Computed values

Q: What does DD-RSH-CAM give for the C_Te defect in rhombohedral diantimony tritelluride (R-3m) (6c site, 3-fold coordinated by antimony, average site–Sb distance 3.00 Å)?
A: The r_min(C–Sb), charge state q = -2 is 2.13 angstrom and the off-center distance of the C dopant, charge state -2 is 0.83 angstrom.

Task: estimate the hybrid DFT (HSE06) result for the C_Al defect in zinc-blende aluminium antimonide.
Answer: r_min(C–Sb), charge state q = +1 2.32 angstrom and off-center distance of the C dopant, charge state +1 0.03 angstrom